When a neutral native Sb interstitial in S1 Sb1 Ti2 [R3m, rhombohedral] (cell size N_atoms = 52) is calculated with hybrid DFT (HSE06), the near-Fermi-level density of states (DOS, window half-width ≈ 0.4 eV) is 0.564 states/eV per atom.

We ran DFT (PBEsol) on a neutral vacancy on the Pt sublattice in Al2 Cu2 Pt1 Rh1 Ti2 [P-4m2, tetragonal] (cell size N_atoms = 32) and found that its near-Fermi-level density of states (DOS, window half-width ≈ 0.4 eV) is 0.626 states/eV per atom.

We ran DFT (r2SCAN) on neutral B at an interstitial site in intermetallic SrRhSn [P4/nmm, tetragonal] (cell size N_atoms = 24) and found that its near-Fermi-level density of states (DOS, window half-width ≈ 0.4 eV) is 0.731 states/eV per atom.

When Cd substituting for Pd in SrPdAuGa2 [Cmme] (1 in 6) is calculated with DFT (r2SCAN), the near-Fermi-level density of states (DOS, window half-width ≈ 0.4 eV) is 0.465 states/eV per atom.

When a neutral Y vacancy in YCuIn5 [P4/mmm] (28-atom cell) is calculated with HSEsol, the near-Fermi-level density of states (DOS, window half-width ≈ 0.4 eV) is 0.404 states/eV per atom.

We ran DFT (r2SCAN) on a neutral Ag-on-La antisite in La2Rh4AgAs3 [P-4m2] (30-atom cell) and found that its near-Fermi-level density of states (DOS, window half-width ≈ 0.4 eV) is 0.511 states/eV per atom.

We ran DFT (PBEsol) on a neutral vacancy on the vanadium sublattice in intermetallic Ta4V3 [P6/mmm, hexagonal] (cell size N_atoms = 28) and found that its near-Fermi-level density of states (DOS, window half-width ≈ 0.4 eV) is 1.052 states/eV per atom.

When a neutral vacancy on the Sc sublattice (site 1 of 3) in yttrium scandium sulfide (YSc5S6) [C2/m, monoclinic] (cell size N_atoms = 36) is calculated with DFT (PBEsol), the near-Fermi-level density of states (DOS, window half-width ≈ 0.4 eV) is 0.471 states/eV per atom.

When a neutral Pd vacancy (site 1 of 4) in Cr2Pd9Sb [P4/mmm] (24-atom cell) is calculated with HLE17, the near-Fermi-level density of states (DOS, window half-width ≈ 0.4 eV) is 0.877 states/eV per atom, the spin polarisation near the Fermi level is 42.38 %, the total magnetic moment per cell is 17.58 μ_B and the highest spin moment of any atom is 4.112 μ_B.

We ran OFR2 on an As substitutional on Si (9-fold site) in niobium silicide (Nb5Si3) [Fmmm, orthorhombic] (site fraction 1/12) and found that its near-Fermi-level density of states (DOS, window half-width ≈ 0.4 eV) is 0.456 states/eV per atom.

We ran hybrid DFT (HSE06) on Heusler LiNi2Ge and found that its near-Fermi-level density of states (DOS, window half-width ≈ 0.4 eV) is 0.452 states/eV per atom.

When an As substitutional on Si in lanthanum silver silicide (LaAg2Si2) [I4/mmm, tetragonal] (site fraction 1/10) is calculated with SOGGA, the near-Fermi-level density of states (DOS, window half-width ≈ 0.4 eV) is 0.263 states/eV per atom.

When InPd4BiSb2 [Imm2] is calculated with hybrid DFT (HSE06), the near-Fermi-level density of states (DOS, window half-width ≈ 0.4 eV) is 0.335 states/eV per atom and the mixing energy relative to InPd4Sb3 and InPd4Bi3 in the Imm2 structure is 9.624 meV/atom.

When 1T-ZrTe2 [P-3m1] is calculated with DFT-LDA, the near-Fermi-level density of states (DOS, window half-width ≈ 0.4 eV) is 0.351 states/eV per atom.

When Nb substituting for Ge (site 2 of 2) in hexagonal FeGe [P6/mmm] (1 in 18) is calculated with DFT (r2SCAN), the near-Fermi-level density of states (DOS, window half-width ≈ 0.4 eV) is 0.536 states/eV per atom, the spin polarisation near the Fermi level is -7.93 %, the total magnetic moment per cell is 39.79 μ_B and the highest spin moment of any atom is 2.424 μ_B.

When an ultrathin sheet of Se2 Te2 Ti1 Zr1 is calculated with AM05, the near-Fermi-level density of states (DOS, window half-width ≈ 0.4 eV) is 0.372 states/eV per atom.